Calculations on MgFeCr3AlO8 in R3m, no. 160 with PBEsol+DMFT (remark: not the ground state) yield a largest lasting moment of a d shell in the paramagnet of 3.836 μB and a largest instantaneous moment of a d shell of 3.859 μB.
With MACE-MPA-0 (machine-learned potential), we obtain for the (11-20) La2Pt3PdSn2 surface in P3m1, no. 156 (4.6 Å film) a surface energy of 0.86 J/m².
With DFT (PBEsol), we obtain for Sc4Mn4PbSi3 in I4mm a bulk modulus of 114 GPa.
Calculations on Pb4Mg2Ge2SeS7 in Fmm2, no. 42 with MN15 yield a calculated band gap of 1.94 eV.